Computed values

Crystal & Symmetry & System & Method & Work function Φ [eV] \\
\hline
Ba$_3$Zn$_2$Ge$_4$ & - & (110) surface slab, roughly 8 angstroms thick, using the ordered phase's crystallographic axes, outermost zinc atoms replaced by magnesium & DFT (PBEsol) & 2.82 \\
LaPdGeP & P4/nmm, tetragonal & (100) surface plane, 10.4 Å thick & DFT (r2SCAN) & 3.71 \\